Computed values

[PBE+D3(BJ)] HfZrVTe6 (P3m1), +4.5% uniaxial strain along [1-100] (remark: doubtful): strain energy = 9.385 meV atom⁻¹
[GGA-PBEsol] Ni3 Pd1 (Cmmm) (remark: without LO-TO splitting): highest Γ-point phonon frequency = 301 1/cm